Calculated properties

formula; space group; case; theory; remark; result
amorphous indium gallium zinc oxide with an atomic ratio of In:Ga:Zn = 5:1:3; -; "In atom (bonded to 6 O; 3.87 Å from the defect) at interstitial H (charge -1; as a hydroxyl; nearest metals Zn at 2.4 Å, Zn at 2.4 Å, In at 2.7 Å, In at 2.7 Å and Ga at 2.7 Å)"; LAK on r2SCAN geometries; "such values missed their lab check, which had only other elements; a learned potential made the glass; it may ionize in a larger cell; metals trap two of the electrons, and in HSE06 such forms are almost never as stable as charge +1; the sign means little, as η is near 1"; ¹¹⁵In nuclear quadrupole coupling constant (C_Q) -94 MHz
MeOH adsorbed on Si(100)-(2×1), with one OH and one H on each dimer, and every OH on the same side of the row; -; coverage 0.85 per nm², intact; rev-vdW-DF2//r2SCAN+rVV10; not checked against measurements; electronic adsorption energy ΔE_ads, exothermic negative -0.74 eV
a-C:H network whose H atomic fraction is 36% (represented by C96H54); -; one N2 molecule; PBE0-D3(BJ) on r2SCAN+rVV10 geometries; "not checked against measurements; the glass is a bond-switching model; for the intact gas, which may also react with the glass"; "5-cell median of the bottleneck energy on the easiest permeation path through the glass, relative to the permeant in vacuum 1.85 eV; median diffusion activation energy ED (5 cells, maximum along the most favourable pathway through the glass, measured from the most stable site) 1.68 eV"
beta-silicon nitride; P63/m; Ta_i, charge +1, spin 1, about S6 symmetry, nucleus: Si with 4 N at 1.72 to 1.76 Å, 3.48 Å from the atom with the most spin, mean of 6 alike; r2SCAN on HSE06 geometries; -; Voronoi atomic spin population ρ 0.005 electrons
the gas-phase reaction Mo(iBu)Cl5 → MoCl5 + iBu; -; -; CCSD(T)//PBE0-D3(BJ); -; bond dissociation enthalpy at 298 K 84.9 kJ mol⁻¹
the reaction SiH3Cl* → SiH2Cl* + H* on Si-terminated Mo3Si(110); -; -; r2SCAN+rVV10//rev-vdW-DF2; "the same calculation in rev-vdW-DF2 missed its lab check; the top lies below the separated reactants or products"; "activation energy from the adsorbed reactant 0.21 eV; apparent activation energy relative to the gas-phase reactant -1.48 eV"
amorphous indium gallium zinc oxide with an atomic ratio of In:Ga:Zn = 2:1:2; -; "Ga atom (bonded to 4 O; 3.87 Å from the defect) at an O vacancy (charge 0; the missing O was bonded to 1 In, 1 Ga and 1 Zn; nearest metals Ga at 1.5 Å, Zn at 1.6 Å, In at 2.2 Å, Zn at 3.3 Å and Zn at 3.4 Å)"; r2SCAN; "such values missed their lab check; a learned potential made the glass"; "gallium-71 quadrupolar coupling C_Q -19.2 MHz; quadrupole asymmetry parameter η 0.29"
ZnMe2 adsorbed on α-quartz SiO2(0001) with 9.7 geminal silanols per nm²; -; coverage 0.70 per nm², intact; RPBE-D3//r2SCAN+rVV10; the same calculation in r2SCAN+rVV10 missed its lab check; electronic adsorption energy ΔE_ads, exothermic negative -0.36 eV
PZT 50/50; R3m; Cr_i; r2SCAN; -; "Q_Bader(Cr), q = +6 1.95 e; Q_Bader(Cr), q = +5 1.89 e; Q_Bader(Cr), q = +4 1.81 e; Q_Bader(Cr), q = +3 1.60 e; Q_Bader(Cr), q = +2 1.38 e"
niobium disilicide; P6222; randomly located oxygen interstitial defects (O_i), 12.2 per 100 lattice sites, atoms at rest, averaged over directions; PBEsol + Kubo-Greenwood; not checked against measurements; "ρ0 281 μΩ cm; specific residual resistivity of the defects ρ0/c 23 μΩ cm per % of sites"
amorphous indium gallium zinc oxide with an atomic ratio of In:Ga:Zn = 4:1:1; -; "In atom (neighbours O at 2.04, 2.08, 2.15, 2.17 and 2.19 Å; nearest metal Ga at 2.99 Å; 4.38 Å from the defect) at an O vacancy holding one H (charge 0; as H on metal; the missing O was bonded to 2 In, 1 Ga and 1 Zn; nearest metals Zn at 1.9 Å, In at 1.9 Å, Zn at 2.7 Å, In at 2.7 Å and In at 3.5 Å)"; r2SCAN; "not checked against measurements; a learned potential made the glass; it may ionize in a larger cell; this method's Ga and In couplings were 30 to 70% too small in two measured radicals; the isotropic part lacks core polarization; this form is never the stable one in HSE06"; "isotropic hyperfine constant A_iso of ¹¹⁵In 67.7 MHz; ¹¹⁵In HFCC (smallest-magnitude principal component) 66.4 MHz; A_mid(¹¹⁵In) (hyperfine principal value of intermediate magnitude) 66.6 MHz; strongest principal hyperfine coupling to the indium-115 nucleus 70.1 MHz"
amorphous-phase InGaZnO4; -; "O atom (bonded to 3 In and 1 Zn; 3.02 Å from the defect) at interstitial H (charge +1; as a hydroxyl; nearest metals Zn at 2.3 Å, Ga at 2.4 Å, Zn at 2.8 Å, In at 3.0 Å and Ga at 3.1 Å)"; LAK on r2SCAN geometries; "such values missed their lab check; a learned potential made the glass; the structure isn't a minimum in HSE06; includes a lasting rearrangement of the glass"; ¹⁷O NMR quadrupolar coupling parameter C_Q -2.20 MHz
gaseous AlMe2(SH); -; name: dimethyl(sulfanyl)aluminium; ωB97X-D3(BJ); -; "Hirshfeld atomic charge of Al 0.54 e; Hirshfeld partial charge on each Me ligand -0.18 e; SH group Hirshfeld charge -0.18 e"
monoclinic hafnium dioxide; -; Cu_i, charge +2, spin 1/2, about Ci symmetry, nucleus: Cu with 4 O at 1.90 to 1.91 Å and 2 Hf at 2.55 Å, part of the defect and with the most spin; HSE06; "transition-metal guests' couplings missed their lab check; much of the isotropic part may be the PAW potential's error; the orbital term is left out, and may be large"; isotropic hyperfine coupling constant a_iso for ⁶³Cu -375 MHz
CH3N* → CH2N* + H* on W(110); -; -; harmonic transition-state theory on RPBE//rev-vdW-DF2; -; "log10 of the forward rate coefficient in s⁻¹ at 200 °C 7.0; log10 of the forward rate coefficient in s⁻¹ at 300 °C 7.9; log10 of the forward rate coefficient in s⁻¹ at 400 °C 8.6; log10 of the reverse rate constant in s⁻¹ at 300 °C, per site at unit coverages 6.6"
sapphire (aluminium oxide); -; H_i-H_i, charge +2, C1 symmetry, local vibrational mode: the 3rd highest of 6, a bend or wag of H across its bond to O; RPBE at r2SCAN's lattice; -; mode frequency (harmonic) 1260 1/cm
cubic BAs; F-43m; interstitial O, in the lowest form on its migration path; r2SCAN; not checked against measurements; "lowest principal elastic dipole moment at charge 0 (positive sign: defect expands the lattice) 2.6 eV; second-largest principal component of the elastic dipole tensor for charge state 0 (positive if the defect expands the lattice) 3.8 eV; elastic dipole tensor, max. principal value (q = 0, > 0 for expansion) 26.5 eV"
Si dangling bond (backed by three O) with added NH2 near the interface of SiO2 on the polar faces of 4H-SiC; -; 4.6 Å into the amorphous SiO2 from interface 1, the Si face, (0001), of 4H-SiC against SiO2; HISS; "one site in one model; the site was built around H, so may be tight; a lower structure may be missing; not checked against measurements"; "NH2-radical binding energy (bound if >0), q = 0 before and after binding 4.98 eV; binding energy (positive if bound) relative to a free NH2 radical (Fermi level at the VBM of 4H-SiC) 2.57 eV; binding energy (positive if bound) relative to a free NH2 radical (Fermi level at mid-gap of 4H-SiC) 4.41 eV; binding energy (positive if bound) relative to a free NH2 radical (Fermi level at the CBM of 4H-SiC) 4.93 eV"
wurtzite AlN with Ca on 16.7% of the cation sites and Ge on 16.7% of the cation sites; -; stress-free, one quasi-random Al32Ca8Ge8N48 cell, single domain; PBEsol; the same calculation in r2SCAN+rVV10 missed its lab check; "d33 6.8 pm/V; d31 -3.1 pm/V; d15 -4.7 pm/V; thin-film piezoelectric coefficient d33,f along c, substrate-clamped 4.55 pm/V"
rutile TiO2 with 1 Ti replaced by Gd and 1 interstitial hydrogen in a supercell of 8 formula units; -; lowest arrangement found, stress-free, space group P1, the ideal rutile cell's axes a ≤ b; PBEsol; not checked against measurements; "unit-cell edge length a 4.668 Å; b lattice parameter 4.790 Å; unit-cell edge length c 3.021 Å; V/Z 33.69 Å^3; largest absolute difference between a cell angle and 90° 4.1 deg"
aqueous [Cu(C3H2O4)(H2O)2]⁻; -; "T-shaped, singlet, ligand bound by 1 carboxyl O; ligand, in any protonation state: malonate"; ωB97M-V/SMD//B3LYP-D4 with no outer waters; -; "HOMO energy level (E_HOMO) -8.464 eV; lowest virtual orbital energy εL (possibly a diffuse state) 0.632 eV; solvation free energy (continuum model) -389.3 kJ mol⁻¹; dipole moment (origin at the center of mass) 21.09 D"
Al(111) with one Al atom 4.7 Å below the surface replaced by Mn; -; -; r2SCAN+rVV10 on rescaled rev-vdW-DF2 geometries; the same calculation in rev-vdW-DF2 missed its lab check on pure metals; substitution energy relative to an isolated Mn atom and bulk Al -3.98 eV
reaction HI* → H* + I* on Ni/Si-terminated NiSi(010) (axes b < a < c); -; -; RPBE//rev-vdW-DF2; no saddle was found on the path; "forward barrier on the proposed reaction coordinate, measured from the adsorbed reactant 0.00 eV; apparent barrier along the proposed path, referenced to the gas-phase reactant 0.09 eV"
bare Pt(111); -; "reaction HfCl4 → HfCl3* + Cl* at a full inhibitor layer of acetic acid (bound by AcOH → C2H3O2* + ½ H2; 7.2 per nm²), less one molecule per cell,, 1.67 nm² cell"; r2SCAN+rVV10; "an inhibitor lifts off the surface, over an unknown barrier; includes a rearrangement of the surface; the inhibitors move aside, over an unknown barrier"; "Bader charge on the reacting Pt atom in the transition state 0.13 e; Bader charge on the reacting Hf atom in the transition state 2.61 e; Bader charge on the reacting Cl atom in the transition state -0.50 e"
aqueous cleavage of the Si-Si bond of Si(OSiH3)2(SiH3)-SiH3 (a cluster model of silicon under its native oxide) by F⁻; -; 3 further explicit waters, etchant at 1 mol/L, associative path; PBE0-D3(BJ)/SMD//B3LYP-D4; "this method missed its lab check; the change with temperature is unreliable; rough, as its top isn't a saddle"; log10 of the Eyring rate constant per bond (s⁻¹) at 80 °C and 1 M etchant 0.5
bare NiAl(110); -; "Cl atom (bonded to Ni and 2 Al of the surface; one of 2 alike) of reacted Cl2 (split into 2 × Cl (on Al and Ni)), coverage 1.08 per nm²"; r2SCAN ΔSCF on r2SCAN+rVV10 geometries; "its lab check passed, but had no case like this; other products may be lower"; chlorine 2p3/2 electron binding energy below the Fermi level after calibration against a single experimental peak 198.76 eV
phosphosilicate glass with one P to eight Si (modelled as Si32P4O74); -; reaction Si-O + HCl → Si-Cl + H-O of one molecule with one Si-O bond, at one 1.63 Å bond picked for a low transition state, with the attacked Si bonded to 4 O, and the leaving O to 2 Si at an angle of 137° to the bond; rev-vdW-DF2 on r2SCAN+rVV10 geometries; "the same calculation in r2SCAN+rVV10 missed its lab check on reaction energies; the glass is a bond-switching model"; reaction energy relative to the gas-phase molecule and the pristine glass (negative = exothermic) 0.52 eV
the reaction PF3* → PF2* + F* on Si-terminated hexagonal MoSi2(10-11); -; -; optB88-vdW//rev-vdW-DF2; the same calculation in rev-vdW-DF2 missed its lab check; "activation energy from the adsorbed reactant 0.42 eV; apparent activation energy relative to the gas-phase reactant -0.62 eV"
MoO(OH)Br2* → MoO2Br2* + H* on Mo(111); -; -; optB88-vdW//rev-vdW-DF2; "the same calculation in rev-vdW-DF2 missed its lab check; only an estimate, as no saddle converged"; activation energy from the adsorbed reactant 0.58 eV
bare Mo(110) vs. a-TiO2 (4.1 OH/nm²); -; "initial uptake of MoO2Cl2 after the inhibitor butanal (100 Pa; a full layer wherever it stays), precursor at 10 Pa"; transition-state theory on rev-vdW-DF2//r2SCAN+rVV10 (no better than guessing on published processes); "this method missed its lab check on sticking probabilities; first steps on ideal surfaces, not a film's selectivity; one patch of a glass that a learned potential made; the limits are for a further step that takes 1 s or no time; this approach missed its lab check on selectivity; uptake on Mo(110) is rough; uptake on TiO2 is rough"; "lower bound on the uptake rate on Mo(110) relative to that on TiO2 at 550 °C, as log10 -10.9; upper bound on log10 of the uptake-rate ratio, Mo(110) to TiO2, at 550 °C -9.2"
Sn-doped, O-deficient polar orthorhombic Pca2_1 HfO2 with Sn on 6.25% of cation sites and uncompensated vacancies on 1.56% of O sites; -; stress-free, one quasi-random Hf30Sn2O63 cell; r2SCAN+rVV10; -; "effective coordination number of Sn 6.0; mean interatomic distance from Sn to its bonded neighbors 2.202 Å; effective coordination number of Hf 6.7; mean interatomic distance from Hf to its bonded neighbors 2.128 Å; effective coordination number of O 3.4; mean interatomic distance from O to its bonded neighbors 2.129 Å"
gaseous GaO(OH)⁻; -; doublet, anion of: hydroxooxogallium; ωB97X-D3(BJ); -; "Hirshfeld atomic charge of Ga 0.07 e; Hirshfeld atomic charge of the terminal O on the Ga centre -0.68 e; Hirshfeld partial charge of the OH fragment -0.39 e; Hirshfeld atomic spin population of gallium 0.63; Hirshfeld spin population ρ_spin of the single-atom O substituent on the central Ga 0.28; Hirshfeld ρs(OH ligand) 0.09"